| compound | system | functional | remark | activation energy [eV] | energy barrier of the reverse surface reaction, from adsorbed products [eV] |
|---|---|---|---|---|---|
| amorphous SiO$_2$ with 4.1 OH/nm² | reaction O-H* + O-WCl5* → (O)2WCl4* + HCl (later ligand exchange; following O-H* + WCl6 → O-WCl5* + HCl; the grafted W is bonded to one O of the surface), 1.45 nm² simulation cell | HSE06-D3(BJ)//r2SCAN+rVV10 | r2SCAN+rVV10 missed its lab check on barriers; may be largely strain; one patch of a glass that a learned potential made | 1.94 | 1.41 |